Simulation summary

intermetallic Cr2Pd4Pt3 (C2/m, #12) was studied in r2SCAN meta-GGA, where its nearest-neighbour bond length d(Cr–Pt) equals 2.72 Å, its closest Pd–Pd contact distance equals 2.72 Å, its nearest-neighbour bond length d(Cr–Pd) equals 2.74 Å and its nearest-neighbour bond length d(Pd–Pt) equals 2.74 Å.
HfPdAu6 (C2/m) was studied in r2SCAN meta-GGA, where its closest Au–Au contact distance equals 2.86 Å, its nearest-neighbour bond length d(Pd–Au) equals 2.87 Å and its nearest-neighbour bond length d(Hf–Au) equals 2.88 Å.
rubidium thallium gallium bromide (RbTlGa2Br8) (R-3, #148) was studied in r2SCAN+rVV10, where its nearest-neighbour bond length d(Ga–Br) equals 2.33 Å, its nearest-neighbour bond length d(Tl–Br) equals 3.33 Å and its nearest-neighbour bond length d(Rb–Br) equals 3.62 Å.
Within r2SCAN meta-GGA, Ti2VAu (P42/mmc) is found to have a closest Ti–Ti contact distance of 2.50 Å, a closest V–V contact distance of 2.52 Å and a nearest-neighbour bond length d(Ti–Au) of 2.81 Å.
rubidium silver palladium fluoride (Rb3AgPd2F9) (P-3m1, #164) was studied in r2SCAN meta-GGA, where its nearest-neighbour bond length d(Pd–F) equals 2.10 Å, its nearest-neighbour bond length d(Ag–F) equals 2.24 Å and its nearest-neighbour bond length d(Rb–F) equals 3.03 Å.
Within r2SCAN+rVV10, C10H9NO6Zn (P-1) is found to have a nearest-neighbour bond length d(N–H) of 1.03 Å, a nearest-neighbour bond length d(H–C) of 1.08 Å, a nearest-neighbour bond length d(C–O) of 1.24 Å, a closest C–C contact distance of 1.39 Å and a nearest-neighbour bond length d(Zn–O) of 1.92 Å.
intermetallic LaScGa6 (P4/mmm, #123) was studied in r2SCAN meta-GGA, where its closest Ga–Ga contact distance equals 2.90 Å, its nearest-neighbour bond length d(Sc–Ga) equals 2.90 Å and its nearest-neighbour bond length d(La–Ga) equals 3.03 Å.
orthorhombic TiGd2O5 was studied in r2SCAN meta-GGA, where its nearest-neighbour bond length d(Ti–O) equals 1.81 Å and its nearest-neighbour bond length d(Gd–O) equals 2.25 Å.
Within r2SCAN meta-GGA, intermetallic Nb2VMn3 (P6_3/mmc, #194) is found to have a closest Mn–Mn contact distance of 2.44 Å, a nearest-neighbour bond length d(V–Mn) of 2.49 Å and a nearest-neighbour bond length d(Nb–Mn) of 2.90 Å.
Within r2SCAN meta-GGA, intermetallic TaWMo2 (Imm2, #44) is found to have a closest Mo–Mo contact distance of 2.74 Å, a nearest-neighbour bond length d(W–Mo) of 2.74 Å and a nearest-neighbour bond length d(Ta–Mo) of 2.76 Å.
intermetallic Ca2Ir2Zn (Immm, #71) was studied in r2SCAN meta-GGA, where its closest Ir–Ir contact distance equals 2.51 Å, its nearest-neighbour bond length d(Ir–Zn) equals 2.57 Å and its nearest-neighbour bond length d(Ca–Ir) equals 3.04 Å.
Within r2SCAN+rVV10, La4SbP2O (Cmcm, #63) is found to have a nearest-neighbour bond length d(La–O) of 2.36 Å, a nearest-neighbour bond length d(La–P) of 2.97 Å and a nearest-neighbour bond length d(La–Sb) of 3.33 Å.
Within r2SCAN meta-GGA, CaNi2Sn2 (C2/m) is found to have a nearest-neighbour bond length d(Ni–Sn) of 2.52 Å and a nearest-neighbour bond length d(Ca–Ni) of 2.99 Å.
Within r2SCAN meta-GGA, NbGdSrBaO6 (P-1, #2) is found to have a nearest-neighbour bond length d(Nb–O) of 1.99 Å, a nearest-neighbour bond length d(Gd–O) of 2.27 Å, a nearest-neighbour bond length d(Sr–O) of 2.56 Å and a nearest-neighbour bond length d(Ba–O) of 2.71 Å.
Within r2SCAN meta-GGA, Ba6Si2Sb (Immm) is found to have a closest Si–Si contact distance of 2.45 Å, a nearest-neighbour bond length d(Ba–Si) of 3.30 Å and a nearest-neighbour bond length d(Ba–Sb) of 3.59 Å.
cesium lithium indium fluoride (Cs2LiIn3F12) (R-3m, #166) was studied in r2SCAN meta-GGA, where its nearest-neighbour bond length d(In–F) equals 2.01 Å, its nearest-neighbour bond length d(Li–F) equals 2.04 Å and its nearest-neighbour bond length d(Cs–F) equals 3.21 Å.
Within r2SCAN+rVV10, rubidium barium indium antimonide (Rb2BaInSb2) (Pmc2_1, #26) is found to have a nearest-neighbour bond length d(In–Sb) of 2.88 Å, a nearest-neighbour bond length d(Ba–Sb) of 3.55 Å and a nearest-neighbour bond length d(Rb–Sb) of 3.58 Å.
cerium nickel germanide (CeNiGe) (P6_3/mmc, #194) was studied in r2SCAN meta-GGA, where its nearest-neighbour bond length d(Ni–Ge) equals 2.41 Å and its nearest-neighbour bond length d(Ce–Ni) equals 3.08 Å.
C24H32N6NiO12 (P-1, #2) was studied in r2SCAN+rVV10, where its nearest-neighbour bond length d(H–O) equals 1.02 Å, its nearest-neighbour bond length d(N–H) equals 1.02 Å, its nearest-neighbour bond length d(H–C) equals 1.08 Å, its nearest-neighbour bond length d(C–O) equals 1.22 Å, its nearest-neighbour bond length d(N–C) equals 1.33 Å and its closest C–C contact distance equals 1.36 Å.
Within r2SCAN meta-GGA, intermetallic CaRh4Ga8 (I4/mmm, #139) is found to have a nearest-neighbour bond length d(Rh–Ga) of 2.56 Å, a closest Ga–Ga contact distance of 2.67 Å and a nearest-neighbour bond length d(Ca–Ga) of 2.96 Å.
La5Cu2Zn5 (C2/m) was studied in r2SCAN meta-GGA, where its nearest-neighbour bond length d(Cu–Zn) equals 2.55 Å, its closest Zn–Zn contact distance equals 2.86 Å, its nearest-neighbour bond length d(La–Cu) equals 3.05 Å and its nearest-neighbour bond length d(La–Zn) equals 3.10 Å.
Within r2SCAN meta-GGA, intermetallic Ti2Ni4Cu3 (P-3m1, #164) is found to have a nearest-neighbour bond length d(Ni–Cu) of 2.47 Å and a nearest-neighbour bond length d(Ti–Ni) of 2.48 Å.
Within r2SCAN meta-GGA, ordered MgGa0.5Al0.5 (C2/m, #12) is found to have a nearest-neighbour bond length d(Mg–Ga) of 2.88 Å and a closest Al–Al contact distance of 2.92 Å.
Within r2SCAN+rVV10, yttrium mercury iodide (Y2HgI2) (R-3m, #166) is found to have a nearest-neighbour bond length d(Y–Hg) of 3.02 Å and a nearest-neighbour bond length d(Y–I) of 3.12 Å.
Within r2SCAN+rVV10, cesium thallium selenide (CsTlSe) (P4/nmm, #129) is found to have a nearest-neighbour bond length d(Tl–Se) of 3.24 Å and a nearest-neighbour bond length d(Cs–Se) of 3.60 Å.
Sc6Pt5In (Cmmm) was studied in r2SCAN meta-GGA, where its nearest-neighbour bond length d(Sc–Pt) equals 2.74 Å and its nearest-neighbour bond length d(Sc–In) equals 2.94 Å.
Within r2SCAN meta-GGA, silver bismuth selenide (Ag8BiSe6) (R-3, #148) is found to have a nearest-neighbour bond length d(Ag–Se) of 2.63 Å and a nearest-neighbour bond length d(Bi–Se) of 2.96 Å.
calcium iridium bismuth nitride (Ca2IrBiN) (P4/mmm, #123) was studied in r2SCAN meta-GGA, where its nearest-neighbour bond length d(Ir–N) equals 1.86 Å, its nearest-neighbour bond length d(Ca–N) equals 2.71 Å and its nearest-neighbour bond length d(Ca–Bi) equals 3.29 Å.
Within r2SCAN+rVV10, Sr8As5Br (I-4, #82) is found to have a nearest-neighbour bond length d(Sr–As) of 3.06 Å and a nearest-neighbour bond length d(Sr–Br) of 3.24 Å.
CeSbO4Cl (C2/m) was studied in r2SCAN meta-GGA, where its nearest-neighbour bond length d(Sb–O) equals 1.88 Å, its nearest-neighbour bond length d(Ce–O) equals 2.13 Å and its nearest-neighbour bond length d(Ce–Cl) equals 2.79 Å.
Within r2SCAN meta-GGA, intermetallic Ca2ZnSn3 (P6_3/mmc, #194) is found to have a nearest-neighbour bond length d(Zn–Sn) of 2.62 Å, a closest Sn–Sn contact distance of 2.90 Å and a nearest-neighbour bond length d(Ca–Sn) of 3.25 Å.
Within r2SCAN meta-GGA, GaNaGe2O6 pyroxene is found to have a nearest-neighbour bond length d(Ge–O) of 1.72 Å, a nearest-neighbour bond length d(Ga–O) of 1.93 Å and a nearest-neighbour bond length d(Na–O) of 2.40 Å.